DFT results

NiAlGe(110) surface in No. 216, 9.9 Å film by MACE-MPA-0 (machine-learned potential) => surface energy per unit area 1.24 J/m^2
Nb₇Ru(100) surface in No. 139, 6.9 Å film by HSE12s (remark: doubtful: it includes the strain energy of another functional's geometry) => surface energy per unit area 2.62 J/m^2
Sr2GaSbP in P21/m, (010) surface, 6.6 Å film by HSE (remark: doubtful: it includes the strain energy of another functional's geometry) => surface energy per unit area 0.56 J/m^2
ilmenite-type magnesium metagermanate(101̄1) surface, 8.2 Å film by MACE-MPA-0 (machine-learned potential) => surface energy per unit area 1.53 J/m^2
ScIn2GaN4 in C2/m, (010) surface, 8.0 Å film by PET-MAD-S 1.6 (machine-learned potential) => surface energy per unit area 2.14 J/m^2
LaYZn₂In₂(112̄0) surface in No. 164, 9.3 Å film by r²SCAN => surface energy per unit area 1.15 J/m^2
RhCu₅(100) surface in No. 65, 7.3 Å film by r2SCAN+SOC (remark: doubtful: it includes the strain energy of another functional's geometry) => surface energy per unit area 1.89 J/m^2
YAlC in Cmcm, (110) surface, 16.2 Å film by HSE (remark: doubtful: it includes the strain energy of another functional's geometry) => surface energy per unit area 2.25 J/m^2
Ru₂AgCu₃(010) surface in No. 38, 3.8 Å film by HISS (remark: doubtful: it includes the strain energy of another functional's geometry) => surface energy per unit area 1.58 J/m^2
BaIn₄Bi₂(001) surface in No. 136, 8.0 Å film by PET-MAD-S 1.6 (machine-learned potential) => surface energy per unit area 0.25 J/m^2
ZrTaIr₂(110) surface in No. 123, 8.4 Å film by r2SCAN+SOC => surface energy per unit area 2.43 J/m^2
ZrNb4Mn5 in P4/mmm, (101) surface, 6.0 Å film by GGA-PBEsol => surface energy per unit area 3.00 J/m^2